Computed values

Within PBEsol, Be-site Zn (11-fold site) in BBe4 [P4/nmm, No. 129] (6.25% Zn) is found to have a density of states within about 0.4 eV of the Fermi level of 0.099 states/eV per atom.
Sr-site La in AuMg2Sr [Cmcm, No. 63] (1 in 8) was studied in HSE06, where its density of states within about 0.4 eV of the Fermi level equals 0.468 states/eV per atom.
A neutral vacancy on the Al sublattice in Al2LaPt3 [P6/mmm, No. 191] (36-atom cell) was studied in PBEsol, where its density of states within about 0.4 eV of the Fermi level equals 0.395 states/eV per atom.
A neutral vanadium antisite on the Ti site (site 4 of 4) in N6Ti4VZr [P1, No. 1] (36-atom cell) was studied in r2SCAN, where its density of states within about 0.4 eV of the Fermi level equals 0.402 states/eV per atom.
Within PBEsol, W6AgRh17 [C2] is found to have a density of states within about 0.4 eV of the Fermi level of 0.699 states/eV per atom.
A neutral vacancy on the Ge sublattice (5-fold site) in Ge3La2Rh4Si [P-4m2, No. 115] (30-atom cell) was studied in PBEsol, where its density of states within about 0.4 eV of the Fermi level equals 0.583 states/eV per atom.
Al-site Ru (next to 8 Al and 3 Mn) in rhombohedral Al8Mn5 (1 in 16) was studied in r²SCAN+rVV10, where its density of states within about 0.4 eV of the Fermi level equals 0.449 states/eV per atom, its spin polarisation near the Fermi level equals -32.99 %, its net spin moment of the cell equals 30.65 μB and its largest spin moment on one atom equals 3.474 μB.
Within r2SCAN, Al-site Ge in AlNb6Pt [Pm-3, No. 200] (1 in 4) is found to have a density of states within about 0.4 eV of the Fermi level of 1.122 states/eV per atom.
Ga-site B (site 4 of 6) in AsGa6N3P2 [Pm, No. 6] (1 in 12) was studied in r²SCAN+D3(BJ), where its density of states within about 0.4 eV of the Fermi level equals 0.028 states/eV per atom.
Nb-site Zr in LaLi3Nb4O12 [Im-3, No. 204] (1 in 8) was studied in r2SCAN, where its density of states within about 0.4 eV of the Fermi level equals 0.181 states/eV per atom.
A neutral Zr vacancy (3-fold site) in Zr4InN2 [Cmcm] (28-atom cell) was studied in HSE12s, where its density of states within about 0.4 eV of the Fermi level equals 0.325 states/eV per atom.
Within r2SCAN, AlCu4 [P2_13, No. 198] is found to have a density of states within about 0.4 eV of the Fermi level of 0.266 states/eV per atom.
Ru-site Au (site 2 of 3) in La2Ru5Si4 [Fmmm, No. 69] (5% Au) was studied in HSE12s, where its density of states within about 0.4 eV of the Fermi level equals 0.240 states/eV per atom.
Within r²SCAN+SOC, Al-site Hg (site 1 of 2) in Al3Cu [I4/mmm, No. 139] (1 in 24) is found to have a density of states within about 0.4 eV of the Fermi level of 0.349 states/eV per atom.
Within r²SCAN+D3(BJ)-ATM, Sc substituting for Ti in Ti3Sn [Pm-3m] (8.33% Sc) is found to have a density of states within about 0.4 eV of the Fermi level of 1.317 states/eV per atom.
Within LDA, CaTl3 [Pm-3m, No. 221] is found to have a density of states within about 0.4 eV of the Fermi level of 0.543 states/eV per atom.
OScY3 [R-3m, No. 166] was studied in OFR2, where its density of states within about 0.4 eV of the Fermi level equals 1.227 states/eV per atom.
Ag-site In in AgCaPt4 [F-43m, No. 216] (1 in 8) was studied in HSEsol (remark: doubtful), where its density of states within about 0.4 eV of the Fermi level equals 0.344 states/eV per atom.
Rh-site Au in MnRhSi [Pnma, No. 62] (1 in 8) was studied in LDA, where its density of states within about 0.4 eV of the Fermi level equals 0.586 states/eV per atom, its spin polarisation near the Fermi level equals -34.34 %, its net spin moment of the cell equals 27.06 μB and its largest spin moment on one atom equals 3.338 μB.
A neutral Hf interstitial in Ba3Hf2VO9 [P-3m1] (30-atom cell) was studied in LDA (remark: doubtful), where its density of states within about 0.4 eV of the Fermi level equals 0.217 states/eV per atom.
Within r2SCAN, Mg-site Pb in Cu5Mg [F-43m, No. 216] (1 in 4) is found to have a density of states within about 0.4 eV of the Fermi level of 0.329 states/eV per atom.
Within HSE12s, a neutral N interstitial in Hf5N6Zr [R32, No. 155] (48-atom cell) is found to have a density of states within about 0.4 eV of the Fermi level of 0.195 states/eV per atom.
Neutral Li in an interstitial position in Ge5Si4Sn [R3m, No. 160] (30-atom cell) was studied in optB88-vdW (remark: doubtful), where its density of states within about 0.4 eV of the Fermi level equals 0.199 states/eV per atom.
Ti2Ag3 [I4/mmm] was studied in r²SCAN+D3(BJ)-ATM, where its density of states within about 0.4 eV of the Fermi level equals 0.656 states/eV per atom, its spin polarisation near the Fermi level equals 9.79 % and its largest spin moment on one atom equals 0.902 μB.
Within HSE06, Ir-site Co in IrRh [R-3m, No. 166] (1 in 16) is found to have a density of states within about 0.4 eV of the Fermi level of 0.779 states/eV per atom, a spin polarisation near the Fermi level of -3.63 % and a largest spin moment on one atom of 2.407 μB.
Within AM05, Al4Ni3Ru [P4/mmm, No. 123] is found to have a density of states within about 0.4 eV of the Fermi level of 0.446 states/eV per atom.
CoFeRh2 [I-4m2, No. 119] was studied in r2SCAN, where its density of states within about 0.4 eV of the Fermi level equals 0.945 states/eV per atom, its spin polarisation near the Fermi level equals -20.68 % and its largest spin moment on one atom equals 3.261 μB.
Ca2Cu3Ga4Zn [P-4m2, No. 115] was studied in HSE06, where its density of states within about 0.4 eV of the Fermi level equals 0.329 states/eV per atom.
Within BEEF-vdW, Hf-site Ta in Cu4HfSc5 [P4/mmm, No. 123] (1 in 4) is found to have a density of states within about 0.4 eV of the Fermi level of 0.974 states/eV per atom.
Within HSE06, C-site Si (site 2 of 3) in C5Ta4Ti [R-3m, No. 166] (1 in 20) is found to have a density of states within about 0.4 eV of the Fermi level of 0.246 states/eV per atom.
Within r2SCAN, Pt-site Pd (site 1 of 3) in Pt5RhV2 [Pbam, No. 55] (1 in 20) (remark: doubtful) is found to have a density of states within about 0.4 eV of the Fermi level of 0.917 states/eV per atom, a spin polarisation near the Fermi level of 55.61 %, a net spin moment of the cell of 7.694 μB and a largest spin moment on one atom of 1.637 μB.
Within HSE06, a neutral Zn-on-Ca antisite in Ca2Ir4ZnGa3 [P-4m2] (30-atom cell) is found to have a density of states within about 0.4 eV of the Fermi level of 0.302 states/eV per atom.